Calculated properties

[RPBE//r2SCAN+rVV10] 2×1 reconstruction of the clean Si(001) surface, reaction GeH3CH3(g) → GeH2CH3* + H* (dissociative adsorption) at the two atoms of one dimer (bare Si and bare Si), periodic surface cell, 2.36 nm² (remark: r2SCAN+rVV10 missed its lab check on barriers): ΔE‡ (from the adsorbed state) = 0.35 eV, ΔE‡ measured from the infinitely separated reactants = 0.23 eV, reverse barrier = 2.00 eV
[optB88-vdW//r2SCAN+rVV10] amorphous SiO2 with Si-bound CH3 groups at an areal density of 4.1 nm⁻², reaction MoCl5 → MoCl4(CH3)* + Cl* (in which the surface's Si-C bond parts, with what it took from the surface in brackets), simulation cell cross-section 1.45 nm² (remark: r2SCAN+rVV10 missed its lab check on barriers; may include the release of crowding strain; one patch of a glass that a learned potential made; the slab may have a lower form): barrier height measured from the adsorbed state = 2.21 eV, transition-state level, with the zero of energy at the separated reactants = 1.50 eV
[RPBE//r2SCAN+rVV10] Cl-covered Si(001)-2×1, reaction SiH4(g) + Cl* → H* + SiH3Cl(g) (exchange with a surface group; the two bonds swap partners) at a surface Ge atom next to Si, 2.36 nm² cell (remark: not checked against measurements; other bonds change too): ΔE‡ (from the adsorbed state) = 1.97 eV, ΔE‡ measured from the infinitely separated reactants = 2.05 eV, ΔE‡_rev (adsorbed products) = 1.36 eV
[r2SCAN+rVV10] a-Si3N4 (NH2 areal density = 4.3 nm⁻², NH areal density = 4.3 nm⁻²), etch step (*N)3Si(NH2) + H2O(g) → (*N)3Si(OH) + NH3(g) (H2O replacing NH2), surface Si with pre-reaction bonds to N of 1.72, 1.75, 1.77 and 1.77 Å, of which the 1.72 Å one breaks, lateral cell area 1.16 nm² (remark: this method missed its lab check on barriers; its edge-sharing tetrahedra may be unusually reactive; one patch of a glass that a learned potential made; one site of one small amorphous model; the surface is metastable, as it has a lower form): barrier height ΔE‡ above the adsorbed pre-reaction complex = 1.58 eV, transition-state energy minus the sum of the isolated reactant energies = 0.84 eV, ΔE‡_rev (adsorbed products → TS) = 1.65 eV